First-principles data

one S atom in Mo(111) (substitutional site, top surface layer)
functional: r²SCAN+rVV10 on rescaled rev-vdW-DF2 geometries
remark: the same calculation in rev-vdW-DF2 missed its lab check on pure metals
substitution energy ΔE_sub (S reservoir: H2S gas minus H2, Mo reservoir: solid Mo): -2.30 eV
ΔE_seg (this site minus the equivalent site at 5.2 Å depth): -3.98 eV

one Nb atom filling a single Al vacancy 2.1 Å beneath the Al/Ru-terminated (110) facet of RuAl
functional: rev-vdW-DF2
remark: this method missed its lab check on pure metals
Nb_Al defect formation energy with chemical potentials from solid Nb and solid Al: -0.24 eV
ΔE_seg (this site minus the equivalent site at 4.2 Å depth): -0.06 eV

Nb in place of one Si atom in the top plane of the Si-terminated ZrSi2(021) surface, axes c < a < b
functional: BEEF-vdW on rescaled rev-vdW-DF2 geometries
remark: the same calculation in rev-vdW-DF2 missed its lab check on pure metals
Nb_Si defect formation energy with chemical potentials from solid Nb and solid Si: 2.27 eV
ΔE_seg (this site minus the equivalent site at 5.6 Å depth): 0.63 eV

substitutional Ta on the Ti site 1.3 Å below the Si-terminated C49-TiSi2(021) surface, axes a < c < b
functional: BEEF-vdW on rescaled rev-vdW-DF2 geometries
remark: the same calculation in rev-vdW-DF2 missed its lab check on pure metals; the real surface would probably be partly covered by its own adatoms
Ta_Ti defect formation energy with chemical potentials from solid Ta and solid Ti: 0.46 eV
ΔE_seg (this site minus the equivalent site at 4.5 Å depth): -0.09 eV

Zr in place of one Si atom 3.2 Å below the Si-terminated Mo3Si(110) surface
functional: BEEF-vdW on rescaled rev-vdW-DF2 geometries
remark: the same calculation in rev-vdW-DF2 missed its lab check on pure metals
Zr_Si defect formation energy with chemical potentials from solid Zr and solid Si: 2.23 eV

single hafnium atom in place of Ni in the top plane of the ferromagnetic Ni (100) surface
functional: BEEF-vdW on rescaled rev-vdW-DF2 geometries
remark: the same calculation in rev-vdW-DF2 missed its lab check on pure metals
Hf_Ni defect formation energy (μ_Hf from solid Hf, μ_Ni from ferromagnetic bulk Ni): -1.59 eV
ΔE_seg (this site minus the equivalent site at 5.2 Å depth): -0.39 eV

Sb in place of one Ru atom in the top plane of the Ru(10-11) surface
functional: r²SCAN+rVV10 on rescaled rev-vdW-DF2 geometries
remark: the same calculation in rev-vdW-DF2 missed its lab check on pure metals
ΔE_sub (Sb from SbH3(g) − 3/2 H2(g), Ru to Ru(s)): -3.63 eV
ΔE_seg (this site minus the equivalent site at 4.4 Å depth): -3.09 eV

Ag in place of one Al atom in the top plane of the Al-terminated NiAl(100) surface
functional: BEEF-vdW on rescaled rev-vdW-DF2 geometries
remark: the same calculation in rev-vdW-DF2 missed its lab check on pure metals; the clean slab may be magnetic
Ag_Al defect formation energy with chemical potentials from solid Ag and solid Al: 0.04 eV